DFT results

optB88-vdW gives CdHgSe2 [P3m1] (4/4 SL) a volume of 29 Å³ per atom.
PBE gives Cd2ZnHgS2Se2 [R3m] (2/2 SL) a volume of 27 Å³ per atom.
PET-OMAD-S (machine-learned potential) gives CsRbCu2S4 [C2/m] (2/2 SL) a volume of 32 Å³ per atom.
PBE predicts that Cd4TeSSe2 [P2/m] (2/2 SL) has a volume of 25 Å³ per atom.